First-principles data

According to r2SCAN, AlCdPSe (#160) has a bulk modulus of 69 GPa.